Calculated properties

Task: estimate the r2SCAN+rVV10 result for In substituting for Zn (7-fold site) in SrHfZn4Sb4 (P2/m) (12.5% In).
Answer: electronic DOS in a window of about ±0.4 eV centered on the Fermi energy 0.322 states/eV per atom